First-principles data

L12 TaCo3 (space group Pm-3m) / DFT (PBEsol) (remark: doubtful) / near-Fermi-level density of states (DOS, window half-width ≈ 0.2 eV) 0.913 states/eV per atom
tetragonal Sn4C3Ge (space group P-4m2, #115) / PET-OMAD-S (machine-learned potential) / cell volume per atom 18.6 Å³/atom